First-principles data

| crystal | symmetry | system | method | remark | result |
|---|---|---|---|---|---|
| Nb4CrN5 | I4/m | (001) surface, 8.6 Å film | HSE12s | - | largest spin moment on one atom 3.353 μB |
| TiVO4(110) slab | C222_1 | 4.6 Å thick film | HSE | - | ionization potential 7.34 eV |
| Co5Cu2(100) slab | Immm | 6.2 Å thick film | GGA-PBEsol | doubtful | spin polarisation near the Fermi level -73.46 % |
| BaSrSi3 | Amm2 | - | HSE | doubtful: it includes the strain energy of another functional's geometry | energy of formation -0.38 eV per atom |